GGA-PBEsol gives S diffusion along the coincidence interface of Cu(111) with N-terminated TiN(111) (matched at 4:3 surface cells, rotated by 30°, TiN strained by -2.4% and -2.4%) (remark: the same calculation in r2SCAN missed its lab check; an idealized interface) an activation energy for migration of the S–vacancy pair on Cu sites along [-101] of 0.88 eV and an activation energy for migration of the S–vacancy pair on Cu sites along [1-21] of 0.88 eV.